a (10-11)-oriented Lu2O3 surface [R-3c, rhombohedral] (9.2 Å thick) was studied in GGA-PBEsol, where its surface energy σ equals 1.8 J/m^2.
Within GGA-PBEsol, a (110)-oriented CsPdBr3 surface [C2/c, monoclinic] (6.3 Å thick) is found to have a surface energy σ of 0.1 J/m^2.
Within HISS, the (001) surface of ZrNiSi2 [Cmcm] (9.6 Å film) (remark: doubtful: it includes the strain energy of another functional's geometry) is found to have a surface energy σ of 1.7 J/m^2.
Within WC, the (001) surface of PdAuCu3 [C2/c] (6.5 Å film) (remark: doubtful: it includes the strain energy of another functional's geometry) is found to have a surface energy σ of 1.7 J/m^2.
The (11-20) surface of Zr4C2TeSe [P-6m2] (8.7 Å film) was studied in r²SCAN+SOC (remark: doubtful: it includes the strain energy of another functional's geometry), where its surface energy σ equals 1.8 J/m^2.
a (101)-oriented Ni3AuZn2 surface [P4/mmm, tetragonal] (8.0 Å thick) was studied in AM05 (remark: doubtful: it includes the strain energy of another functional's geometry), where its surface energy σ equals 2.4 J/m^2.
Within PET-OMAD-S (machine-learned potential), a (010)-oriented AuAsTe surface [Cm, monoclinic] (8.0 Å thick) is found to have a surface energy σ of 0.7 J/m^2.
a (100)-oriented LaRu2Ge2 surface [I4/mmm, tetragonal] (8.5 Å thick) was studied in r²SCAN+SOC, where its surface energy σ equals 1.9 J/m^2.
Within PBEsol+SOC, a (110)-oriented CrMn2Si surface [P4/mmm, tetragonal] (3.9 Å thick) (remark: doubtful) is found to have a surface energy σ of 2.4 J/m^2.
Within MS1, a (010)-oriented Si3CSn2 surface [Cm, monoclinic] (3.8 Å thick) (remark: doubtful: it includes the strain energy of another functional's geometry) is found to have a surface energy σ of 0.8 J/m^2.
Within mBEEF, a (001)-oriented Hf6CuZn5 surface [Immm, orthorhombic] (20.7 Å thick) (remark: doubtful: it includes the strain energy of another functional's geometry) is found to have a surface energy σ of 1.8 J/m^2.
a (100)-oriented GaAs surface [P42/mnm, tetragonal] (13.8 Å thick) was studied in GGA-PBEsol, where its surface energy σ equals 0.4 J/m^2. Measurements on GaAs (zinc-blende, F-43m) find a surface energy of 0.86 J/m² ((110) face).
Within r²SCAN, a (111)-oriented Hf3Si surface [Pm-3m, cubic] (4.9 Å thick) is found to have a surface energy σ of 1.8 J/m^2.
The (11-20) surface of Hf3TiAs4 [P3m1] (7.4 Å film) was studied in SOGGA (remark: doubtful: it includes the strain energy of another functional's geometry), where its surface energy σ equals 1.7 J/m^2.
a (10-10)-oriented D019 Ni3Sn surface (4.5 Å thick) was studied in r²SCAN, where its surface energy σ equals 1.4 J/m^2.
a (001)-oriented ZrIr2 surface [I41/amd, tetragonal] (18.5 Å thick) was studied in r²SCAN+SOC (remark: doubtful: it includes the strain energy of another functional's geometry), where its surface energy σ equals 2.6 J/m^2.
Within r²SCAN, a (10-10)-oriented ordered Hg0.5Zn0.5O surface [R-3m, rhombohedral] (5.5 Å thick) is found to have a surface energy σ of 0.6 J/m^2.
a (101)-oriented TiAu4 surface [I4/m, tetragonal] (13.5 Å thick) was studied in EAM (force field), where its surface energy σ equals 1.2 J/m^2.
Within GGA-PBEsol, a (11-20)-oriented Pt3Ag surface [R-3m, rhombohedral] (6.9 Å thick) is found to have a surface energy σ of 2.1 J/m^2.
The (110) surface of Sc4PdAg3 [P4/mmm] (4.7 Å film) was studied in r²SCAN, where its surface energy σ equals 1.2 J/m^2.
Within HSE, a (10-10)-oriented CaPd4Ga2Al surface [R-3m, rhombohedral] (5.0 Å thick) (remark: doubtful: it includes the strain energy of another functional's geometry) is found to have a surface energy σ of 1.1 J/m^2.
Within GGA-PBEsol, a (110)-oriented MoMnAs surface [F-43m, cubic] (9.9 Å thick) (remark: doubtful) is found to have a surface energy σ of 2.4 J/m^2.
a (11-20)-oriented RbNbCl6 surface [R-3, rhombohedral] (9.4 Å thick) was studied in GGA-PBEsol, where its surface energy σ equals 0.0 J/m^2.
Within r²SCAN, the (11-20) surface of CoPt2Ni2 [R3m] (6.6 Å film) is found to have a surface energy σ of 2.0 J/m^2.